CoNi2Au6Ga6 (R3) / vdW-DF-cx (remark: doubtful: it includes the strain energy of another functional's geometry) / energy of mixing ΔE_mix (reference states: CoAu2Ga2 and NiAu2Ga2, both in space group P3m1) 0.870 meV per atom